{"compound": "Zr6CO2", "space_group": "P-31m", "system": "(10-10) surface, 9.7 Å film", "method": "HSE06", "work function [eV]": 3.0}